Task: estimate the DFT-PBEsol result for Au2AsPO8 in C2, #5 (+1.2% axial strain in the [010] direction) (remark: without LO-TO splitting).
Answer: ω_max(Γ) 1011 cm-1

Task: estimate the PET-OMat-S (machine-learned potential) result for MgCdGe2As4 in I-4 (at 2 GPa) (remark: without LO-TO splitting).
Answer: ω_max(Γ) 296 cm-1

Task: estimate the DFT-PBEsol result for ordered W0.75Mo0.25C in Pmm2, #25 (remark: without LO-TO splitting).
Answer: ω_max(Γ) 751 cm-1

Task: estimate the DFT-r2SCAN result for Ta3In in Pm-3n, #223 (P = 6 GPa) (remark: without LO-TO splitting).
Answer: ω_max(Γ) 223 cm-1